{"compound": "Cr1 Hf2 N4 Ti1", "space_group": "P2/m", "method": "LDA", "net magnetization [μ_B/atom]": 0.1}